Calculated properties

## monoclinic HfO2 [P21/c, #14], silver-on-hafnium substitution (Ag_Hf), total spin moment of 0 μB in the -1 charge state and 1 μB in the -2 charge state
HISS results
remark: the host also self-traps holes; such barriers missed their lab check, and real ones can be far lower
classical hole capture barrier at charge -2 from the configuration coordinate diagram: 0.32 eV
hole capture barrier from Marcus theory (initial charge state -2): 0.21 eV

## alpha-quartz SiO2, silicon vacancy (V_Si), M_tot = 1 μ_B at q = -3, M_tot = 0 μ_B at q = -4, metastable state at q = -3
HISS results
remark: an unsure charge correction; such barriers missed their lab check, and real ones can be far lower
height of the crossing point above the initial-state minimum in the configuration coordinate diagram, electron capture at q = -3: 0.49 eV

## wurtzite GaN [P63mc, #186], molybdenum-on-gallium substitution (Mo_Ga), total spin moment of 1 μB in the +2 charge state and 2 μB in the +1 charge state
DD-r2SCAN results
remark: such barriers missed their lab check, and real ones can be far lower
height of the crossing point above the initial-state minimum in the configuration coordinate diagram, electron capture at q = +2: 1.18 eV
non-radiative electron-capture barrier by Marcus theory, starting from charge state +2: 1.08 eV
hole capture barrier from Marcus theory (initial charge state +1): 0.20 eV

## 4H-SiC, silicon vacancy (V_Si), hexagonal Si site, spin moment 2 μB in charge state 0 and 3 μB in charge state -1, metastable in charge state 0
HISS results
remark: may be a broken-symmetry spin state; such barriers missed their lab check, and real ones can be far lower
classical hole capture barrier at charge -1 from the configuration coordinate diagram: 2.11 eV
hole capture barrier from Marcus theory (initial charge state -1): 2.08 eV